Calculated properties

r²SCAN predicts that an O atom (bonded to 2 In and 1 Zn; to 2 In and 2 Zn without the defect; 2.62 Å from the defect) at an O vacancy (charge +2; the missing O was bonded to 3 In and 1 Zn; nearest metals Zn at 1.7 Å, In at 2.2 Å, In at 2.3 Å, Ga at 3.1 Å and Ga at 3.3 Å) in am-InGaZnO$_4$ (remark: not checked against measurements; a learned potential made the glass; includes a lasting rearrangement of the glass; without the cell's charged background, about 0.2 eV higher per unit of positive charge; with the core hole its sign may differ) has an O 1s binding energy shift without final-state effects, relative to the O average in the defect-free film of -0.05 eV and an initial-state O 1s core-level binding energy shift relative to the same atom in the defect-free structure of -0.34 eV.